Calculations on rhombohedral intermetallic GdRh<sub>3</sub> (space group R-3m) with r²SCAN yield a cell volume per atom of 17.3 Å3/atom.
With GGA-PBEsol, we obtain for Zr3Ir3GaSi2 (space group P-62m) a cell volume per atom of 16.0 Å3/atom.
Calculations on cubic tantalum chromium carbide Ta<sub>3</sub>CrC<sub>4</sub> (space group Pm-3m) with r²SCAN yield a cell volume per atom of 10.8 Å3/atom.
With r2SCAN+rVV10, we obtain for monoclinic potassium scandium telluride K<sub>3</sub>Sc<sub>4</sub>Te<sub>8</sub> (space group C2/m) a cell volume per atom of 32.0 Å3/atom.
With r²SCAN, we obtain for cubic intermetallic Y<sub>2</sub>OsRh (space group Fm-3m) a cell volume per atom of 19.8 Å3/atom.
Calculations on tetragonal intermetallic HfTa<sub>2</sub>Hg (space group P4/nmm) with r²SCAN yield a cell volume per atom of 19.7 Å3/atom.
Calculations on rhombohedral HgHf<sub>21</sub>Ge<sub>2</sub>C<sub>14</sub>Sb<sub>12</sub> (space group R-3) with r²SCAN yield a cell volume per atom of 21.6 Å3/atom.
With GGA-PBEsol, we obtain for cubic protactinium technetium germanide Pa<sub>4</sub>Tc<sub>7</sub>Ge<sub>6</sub> (space group Im-3m) a cell volume per atom of 16.9 Å3/atom.
Calculations on monoclinic beryllium diphosphide (space group C2/c) with r²SCAN yield a cell volume per atom of 15.8 Å3/atom.
With r²SCAN, we obtain for orthorhombic intermetallic MoGa<sub>2</sub> (space group Cmcm) a cell volume per atom of 15.1 Å3/atom.
With r²SCAN, we obtain for tetragonal UOCl<sub>4</sub> (space group I4/m) a cell volume per atom of 28.8 Å3/atom.
With r²SCAN, we obtain for rhombohedral hafnium tantalum carbide Hf<sub>3</sub>TaC<sub>4</sub> (space group R-3m) a cell volume per atom of 12.1 Å3/atom.
Calculations on trigonal aluminum titanium nitride Al<sub>2</sub>Ti<sub>4</sub>N<sub>3</sub> (space group P-3m1) with r²SCAN yield a cell volume per atom of 11.9 Å3/atom.
With r²SCAN, we obtain for tetragonal zinc silicon phosphide (space group P-4m2) a cell volume per atom of 18.8 Å3/atom.
Calculations on hexagonal Bi<sub>6</sub>NiY<sub>5</sub>La<sub>2</sub>SrS<sub>2</sub> (space group P6<sub>3</sub>mc) with r2SCAN+rVV10 yield a cell volume per atom of 28.8 Å3/atom.
With r2SCAN+rVV10, we obtain for Ca2LaAgAsBr5 (space group P-3m1) a cell volume per atom of 30.7 Å3/atom.